Simulation summary

scalar-relativistic r2SCAN run on barium–mercury neutral-atom pair in isolation, lowest electronic state found, spin-unrestricted finished: ⟨S²⟩ at 0.4 Å = 2.01, ⟨S²⟩ at 0.45 Å = 2.01, ⟨S²⟩ at 0.5 Å = 2.01, ⟨S²⟩ at 0.6 Å = 2.01, ⟨S²⟩ at 0.7 Å = 2.01, ⟨S²⟩ at 0.8 Å = 2.04
LAK ΔSCF on r2SCAN geometries run on TaN(001)–amorphous Al₂O₃–TaN(001) junction with O added at an areal density of 4.8 nm⁻², Al atom (bonded to 4 O at 1.85 to 1.99 Å; 1.6 Å from the defect's centre; 3.1 Å into the amorphous Al2O3 from the electrode's outer plane) at an O vacancy (2.0 Å into the amorphous Al2O3 from the electrode's outer plane) in a stack (remark: atoms' shifts narrowly missed their lab check; one small model of the interface; the stack has a lower, rebuilt form; a lower structure may be missing; the shift's zero is unsure by a few tenths of an eV; the frozen core made Al's shifts 12% off in test molecules) finished: Al 2p CLS vs. the mean BE 3–5.5 Å from the metal in defect-free a-Al₂O₃ = -1.52 eV
transition-state theory on rev-vdW-DF2//r2SCAN+rVV10 run on clean (110) surface of molybdenum, reaction MoF6 → MoF4* + F* + F* (in which further bonds part too), 1.12 nm² cell, gas at 10 Pa (remark: this method missed its lab check on sticking probabilities; with estimated vibrations) finished: common logarithm of the forward reaction rate coefficient (per second, from the adsorbed state) at 250 °C = 11.9
DD-r2SCAN run on hafnon (hafnium orthosilicate), point defect V_Si, net spin 2 μB at charge -2 and 1 μB at charge -3 (remark: one charge is never the lowest (negative U); the spin is unsure) finished: (2-/3-) triple acceptor level above the valence band = 3.61 eV, (2-/3-) triple acceptor level below the conduction band = 4.97 eV
r2SCAN with semicore states run on amorphous indium zinc oxide with an atomic In:Zn ratio of 1:2, O atom (bonded to 2 In and 2 Zn at 1.94 to 2.34 Å), defect-free, quenched sample 2 (remark: such values missed their lab check; a learned potential made the glass; the sign means little, as η is near 1) finished: ¹⁷O quadrupolar coupling constant C_Q = -2.03 MHz
r2SCAN+rVV10 run on (101̄0)-plane 180° domain wall of wz-GaN, the zigzag inversion boundary IDB*, at +4% biaxial strain across the polar axis (remark: this method missed its lab check) finished: interfacial expansion normal to the DW = 5 pm
r2SCAN+rVV10 run on amorphous InGaZnO4 with 6.9 OH per nm², O atom (bonded to Mo; accepting an H bond from O) of intact adsorbed MoO2Cl2, coverage 0.86 per nm² (remark: one small patch, and a learned potential made the glass; the surface is metastable, as it has a lower form; partly dissociated, with a bond stretched by over 18%; at best metastable, as a reacted form is lower; a bond of the surface opens) finished: bond length d(O-Mo) = 1.71 angstrom, r(H···A) as hydrogen-bond acceptor from O–H = 1.68 angstrom, Δz above the uppermost heavy atom of the adsorbate-free surface = 0.0 angstrom
optB88-vdW//rev-vdW-DF2 run on elementary step SiH₃OH* + * → SiH₃* + OH* on W(110) (remark: not checked against measurements) finished: reaction energy E_rxn, non-interacting separate adsorbates = -0.18 eV
transition-state theory on optB88-vdW//r2SCAN+rVV10 run on clean (111) surface of platinum, reaction MoO2Cl2 → MoO2Cl* + Cl* at a full inhibitor layer of (dimethylamino)trimethylsilane (bound by SiMe3(NMe2) → SiC5H14N* + ½ H2; 1.8 per nm²), less one molecule per cell,, 1.67 nm² cell, gas at 10 Pa (remark: not checked against measurements; an unconfirmed saddle; the product can fall back, so it assumes a further step that takes 1 s; with estimated vibrations) finished: log10 of net reaction events per site per second at 250 °C, disregarding competing reactions = 3.3, log10 of net reaction events per site per second at 400 °C, disregarding competing reactions = -0.3, log10 of net reaction events per site per second at 550 °C, disregarding competing reactions = -2.6
r2SCAN+rVV10 run on cerium-doped ZrO₂ in the polar Pca2_1 phase, Ce on 9.38% of cation sites, stress-free, one quasi-random Zr29Ce3O64 cell, uniform polarization reversal with oxygen crossing the cation planes, through Pbcm (remark: this method missed its lab check; real films switch at far lower fields) finished: intrinsic E_c from the steepest slope of the path (forward) = 13.1 MV/cm, intrinsic coercive field from the maximum slope of the switching path, backward = 13.0 MV/cm
scalar-relativistic CCSD(T) run on sodium–strontium neutral-atom pair in isolation, lowest electronic state found, classical scattering by the repulsive part of the potential, by centre-of-mass energy (remark: not checked against measurements) finished: cross section for momentum transfer at an energy of 100 eV = 3.50 Å², cross section for momentum transfer at an energy of 300 eV = 1.90 Å², cross section for momentum transfer at an energy of 1000 eV = 0.936 Å², cross section for momentum transfer at an energy of 3000 eV = 0.423 Å²
HSE06+D3(BJ)//r2SCAN+rVV10 run on Rh_4 on single-layer WS₂, lowest form found, unreacted with the surface (remark: the same calculation in r2SCAN+rVV10 missed its lab check) finished: binding energy per atom relative to isolated adatoms (positive = bound) = 0.64 eV, average binding energy per atom of the supported cluster, free-atom reference (positive = bound) = 3.11 eV, ΔE of fission into supported clusters of size 2 and 2 = 1.55 eV
r2SCAN+rVV10 run on atomic H adsorbed on chlorinated monoclinic HfO2(-111), with 2.3 terminal Cl and 6.9 bridging Cl per nm², coverage 0.76 per nm² finished: surface distortion energy = 1.80 eV, interaction energy between the deformed adsorbate and the deformed surface = -2.65 eV, E_c^nl contribution to E_ads = 0.00 eV, ΔZPE of adsorption = 0.21 eV, highest harmonic wavenumber of the adsorbate = 2315 cm⁻¹
HSE06 ΔSCF on r2SCAN+rVV10 geometries run on (101) surface of α-cristobalite SiO₂ with a single-silanol density of 4.9 nm⁻², C atom (in C12H31MoN4; bonded to N and 3 C; C-N 1.44 Å, C-C 1.54 Å) of the adsorbed product of the step O-H* + Mo(NtBu)2(NMe2)2 → O-Mo(NtBu)(NHtBu)(NMe2)2*, coverage 0.61 per nm² (remark: not checked against measurements; the product may have lower forms) finished: core-level C 1s binding-energy shift (relative to C bonded to N and 3 C in gaseous Mo(NtBu)2(NMe2)2) = 1.06 eV
PBE0-D3(BJ)//ωB97X-D3(BJ) run on gas-phase dissociation InMe(OSiH3) → InMe + SiH3O (remark: not checked against measurements) finished: ΔE_diss(0 K) = 2.69 eV
ωB97M-V//ωB97X-D3(BJ) run on the gas-phase dissociation HfCl3(dmp)⁻ → HfCl3⁻ + dmp, dmp: 3-dimethylaminopropyl (remark: not checked against measurements) finished: energy of dissociation at 0 K = 3.26 eV
LAK on r2SCAN geometries run on amorphous In-Zn oxide (In:Zn = 1:3), O atom (bonded to 2 In and 2 Zn at 1.98 to 2.29 Å), defect-free, quenched sample 4 (remark: such values missed their lab check; a learned potential made the glass) finished: ¹⁷O quadrupolar coupling constant C_Q = 2.71 MHz
rev-vdW-DF2 run on CNH₂ adsorbate on the Co/Si-terminated CoSi(100) facet (remark: this method missed its lab check) finished: ΔE_form with CH₄, NH₃ and H₂ gases as the energy reference = 1.61 eV
ωB97M-V//ωB97X-D3(BJ) run on gas-phase dissociative electron attachment e⁻ + SiCpF3 → SiF3⁻ + Cp (remark: not checked against measurements) finished: thermochemical threshold E_th(0 K) = 0.99 eV
rev-vdW-DF2//r2SCAN+rVV10 run on otherwise H-covered Ge(001)-2×1, reaction SiH2Cl2(g) → SiH2Cl* + Cl* (dissociative adsorption) at the two atoms of one dimer (bare Ge and bare Ge), 2.56 nm² cell (remark: r2SCAN+rVV10 missed its lab check on barriers) finished: activation energy with respect to the adsorbed reactant = 0.46 eV, TS energy vs. separated reactants = 0.06 eV, reverse barrier height E_b,rev = 1.33 eV, overall barrier height, largest energy difference between any state and a later, higher one = 0.46 eV
r2SCAN on HSE06 geometries run on ordered Hf₀.₅Zr₀.₅O₂ [#7], point defect La_Hf, polar orthorhombic phase, Hf and Zr in alternate (001) planes, charge 0, spin 1/2, about C1 symmetry, nucleus: O with 2 Hf at 2.13 to 2.20 Å, 1 Zr at 2.27 Å and 1 O at 2.28 Å, with the most spin (remark: a lower, rearranged state exists; the defect's images may have set the spin's place) finished: quadrupolar coupling constant χ of oxygen-17 = -7.59 MHz, net unpaired spin inside the atomic Voronoi polyhedron = 0.514 electrons
rev-vdW-DF2 with HSE06 band edges run on PbZrO3 [Pbam], Sr on Pb's site, on the 4h site with 8 O neighbours at a mean 2.73 Å, with the pure elements as reservoirs (remark: not checked against measurements) finished: E_form (E_F at midgap) = -4.23 eV, most stable charge state with the Fermi level at midgap = 0.00 e
r2SCAN+rVV10 run on one Sb atom on free-standing monolayer 1T-SnS2 with one S vacancy in the upper face, where it lands from above (remark: this method missed its lab check) finished: out-of-plane position relative to the sheet centre plane = 2.03 angstrom
scalar-relativistic Hartree-Fock run on an isolated pair of neutral As and Nb atoms, lowest electronic state found, relative to the separate atoms (remark: not checked against measurements) finished: interatomic potential energy U(r) at r = 2.2 Å = -0.020 eV
PBEsol + Boltzmann transport with a constant mean free path run on Ti2SnC MAX phase [P63/mmc], r2SCAN structure (remark: not checked against measurements) finished: orbital MR (B ⊥ I, Bλ = 100 T nm, three-axis average) = 0.54 %, orbital MR (B ⊥ I, Bλ = 1000 T nm, three-axis average) = 22 %, relative resistivity change from orbital motion in a longitudinal magnetic field, averaged over three axes at Bℓ = 100 T nm = 0.25 %, relative resistivity change from orbital motion in a longitudinal magnetic field, averaged over three axes at Bℓ = 1000 T nm = 6.5 %
LDA on r2SCAN+rVV10 geometries run on (100)-cut slab of θ-Al₂O₃ (C2/m) with 6 cationic layers and vacuum on both sides, indexed on a 11.8 × 2.9 × 5.6 Å cell, 2×1 cell, with 2 HCl taken up on each face per 33 Å² cell (remark: not checked against measurements) finished: specific surface energy (mean of both faces, relative to the crystal and free HCl at 0 K) = 0.20 J m⁻², relative energy (bulk R3̄c corundum plus free HCl at 0 K taken as zero) = 160.8 meV per cation, energy of the crystal that it was cut from relative to the bulk α (corundum, R-3c) phase = 127.8 meV per cation, average adsorption energy E_ads per HCl molecule, referenced to the clean slab (negative if favourable) = -0.731 eV
ωB97X-D3(BJ) run on gaseous Ga(OEt)3⁻, doublet, anion of: triethoxogallium finished: E_ZPE = 5.694 eV
GGA-PBEsol run on L21 LuCu₂In (remark: not checked against measurements) finished: ρ₀ × λ, isotropic constant electron mean free path = 13.2 ×10⁻¹⁶ Ω m²
LAK ΔSCF on r2SCAN geometries run on amorphous gallium zinc oxide with an atomic Ga:Zn ratio of 5:1, O atom (neighbours Ga at 1.82 Å (which has 4 O), Ga at 1.85 Å (4 O), Zn at 2.05 Å (5 O)), defect-free, quenched sample 2 (remark: not checked against measurements; a learned potential made the glass) finished: oxygen 1s core-level binding energy minus its mean value in the film without defects = -0.07 eV
HSE06 on r2SCAN geometries run on amorphous indium gallium oxide with an atomic In:Ga ratio of 2:1, O atom (bonded to 2 In and 1 Ga at 1.84 to 2.15 Å), defect-free, quenched sample 1 (remark: such values missed their lab check; a learned potential made the glass) finished: ¹⁷O quadrupolar coupling constant C_Q = 3.59 MHz
r2SCAN+rVV10 run on H₂O₂ on an isolated monolayer of WSe₂, coverage 0.66 per nm², intact finished: surface distortion energy = 0.00 eV, adsorbate distortion energy = 0.01 eV, interaction energy between the deformed adsorbate and the deformed surface = -0.24 eV, E_c^nl contribution to E_ads = -0.12 eV, ΔZPE of adsorption = 0.02 eV, highest harmonic wavenumber of the adsorbate = 3680 cm⁻¹
ωB97X-D3(BJ) run on gas-phase transition state leading from H₂O + SiCl(OSiH₃)₃ to HCl + Si(OH)(OSiH₃)₃, singlet path; second reactant: a molecular model of a chloride; surface modeled: silica finished: imaginary frequency ν‡ (absolute value) = 136 cm⁻¹, Hirshfeld partial charge summed over the first reactant's atoms = 0.31 e